Relaxed structures from a DFT study of C on O's site next to Ge on Zr's site in ZrO2 (P21/c); on the O site with 4 Zr at a mean 2.21 Å

They can include metastable forms, forms that only their symmetry keeps from distorting, and reference structures, such as a clean host or a free molecule. Many lattices were held, and may come from another functional. Learned potentials proposed many of the starting structures, and made any amorphous part.

A supercell with the defect (1 C, 1 Ge, 95 O and 47 Zr atoms, charge -1, net moment 1 μB), relaxed in HSE06:
144
Lattice="-4.2917 -10.4497 -5.2508 4.2917 -10.4497 5.2508 -11.1685 5.2249 5.2802" pbc="T T T"
Zr -3.398 -10.211 -3.722
O -4.975 -9.1 -2.75
O -4.515 -11.796 -2.5
O -4.487 -6.567 -2.501
O -2.609 -14.771 -1.855
O -2.665 -9.564 -1.817
O -7.773 -9.547 -1.816
O -2.614 -4.334 -1.818
Zr -6.066 -10.665 -1.526
Zr -6.057 -5.443 -1.524
Zr -3.798 -13.277 -1.102
Zr -3.803 -8.057 -1.1
Zr -8.96 -8 -1.078
O -2.117 -17.383 -0.793
O -7.262 -12.161 -0.786
O -7.181 -6.981 -0.808
O -12.371 -6.934 -0.761
O -2.097 -6.946 -0.782
O -2.128 -12.143 -0.749
O -0.245 -19.623 -0.134
O -5.374 -14.401 -0.14
O -0.231 -14.415 -0.119
O -5.366 -9.186 -0.114
O -0.231 -9.182 -0.082
O -10.506 -9.132 -0.102
O -5.382 -3.958 -0.107
O -0.23 -3.955 -0.135
O -4.931 -11.718 0.134
O -4.889 -6.494 0.142
C -9.949 -6.199 0.351
O -3.042 -13.974 0.783
O -8.185 -8.694 0.827
O -3.048 -8.737 0.815
O -8.237 -3.562 0.794
O -13.383 -3.499 0.819
O -3.05 -3.508 0.806
Zr -1.344 -18.061 1.096
Zr -6.494 -12.833 1.104
Zr -1.339 -12.841 1.112
Zr -6.431 -7.662 1.092
Zr -1.331 -7.621 1.107
Zr -11.613 -2.446 1.129
Zr -6.495 -2.384 1.124
Zr -1.335 -2.388 1.102
Zr -11.638 -7.542 1.194
Zr -4.24 -15.452 1.521
Zr 0.925 -15.47 1.533
Zr -9.403 -10.205 1.537
Zr -4.23 -10.244 1.54
Zr 0.905 -10.232 1.532
Ge -8.956 -5.055 1.509
Zr -4.242 -5.003 1.538
Zr 0.911 -4.993 1.504
Zr -4.25 0.232 1.55
O -2.532 -16.573 1.838
O -7.69 -11.339 1.842
O -7.497 -6.07 1.825
O -2.53 -6.116 1.84
O -7.68 -0.893 1.849
O -2.544 -0.898 1.841
O -2.547 -11.373 1.879
O -12.903 -6.122 1.89
O -5.792 -14.335 2.461
O -0.645 -14.335 2.511
O -10.969 -9.168 2.518
O -5.787 -9.117 2.513
O -0.662 -9.112 2.522
O -5.809 -3.874 2.523
O -0.654 -3.886 2.491
O -5.815 1.347 2.52
O -11.106 -3.806 2.617
O -0.205 -6.573 2.748
O -5.372 -17.016 2.758
O -10.52 -11.802 2.759
O -5.37 -11.799 2.758
O -0.212 -11.795 2.788
O -5.319 -6.577 2.801
O -10.475 -1.32 2.763
O -5.358 -1.338 2.767
O -10.658 -6.704 2.92
O -8.699 -4.434 3.25
O -8.666 -14.767 3.429
O -3.47 -14.775 3.41
O -3.476 -9.569 3.444
O -8.624 -9.534 3.425
O 1.686 -9.531 3.399
O -3.48 -4.325 3.432
O -8.626 0.896 3.445
Zr -12.072 -10.675 3.737
Zr -12.06 -5.426 3.749
Zr -1.763 -5.446 3.729
Zr -12.067 -0.231 3.744
Zr -6.928 -15.851 3.768
Zr -6.94 -10.68 3.754
Zr -1.776 -10.692 3.764
Zr -6.875 -5.472 3.777
Zr -6.921 -0.206 3.75
Zr -4.719 -13.304 4.139
Zr -9.868 -2.868 4.118
Zr -9.838 -13.268 4.174
Zr 0.48 -13.292 4.161
Zr -9.846 -8.079 4.194
Zr -4.659 -8.076 4.177
Zr 0.47 -8.062 4.156
Zr -4.674 -2.827 4.16
Zr -9.8 2.396 4.189
O -8.11 -1.761 4.428
O -2.983 -12.179 4.509
O 2.178 -12.155 4.469
O -8.17 -12.113 4.486
O -8.115 -6.931 4.479
O -2.955 -6.943 4.474
O -6.378 -14.225 4.978
O -6.244 -9.17 5.145
O -1.09 -9.188 5.146
O -6.242 -3.961 5.129
O -10.954 -11.716 5.398
O -5.782 -11.694 5.388
O -0.646 -11.728 5.408
O -5.782 -6.496 5.407
O -0.633 -6.496 5.381
O -10.931 -1.285 5.385
O -5.808 -1.254 5.388
O -10.945 3.962 5.401
O -10.949 -6.495 5.467
O 1.239 -8.736 6.044
O -9.028 -3.59 5.968
O -9.056 -8.742 6.091
O -3.91 -8.73 6.071
O -3.922 -3.496 6.054
O -9.072 1.717 6.059
Zr -7.374 -2.4 6.346
Zr -7.352 -7.62 6.384
Zr -2.205 -7.604 6.38
Zr -5.115 -10.234 6.792
Zr -5.107 -4.997 6.804
O -8.541 -11.353 7.122
O -8.553 -6.139 7.126
O -3.405 -6.112 7.099
O -8.574 -0.932 7.094
O -6.662 -9.101 7.778
O -6.695 -3.885 7.757
O -6.213 -6.563 8.031
Zr -7.78 -5.446 9.002
